Simulation summary

## cubic CdTe, H interstitial defect, trigonal C_3v center, charge q = +1
RPBE at r2SCAN's lattice results
bond length H-Te (at the defect, 64-site cell, one k-point): 1.685 Å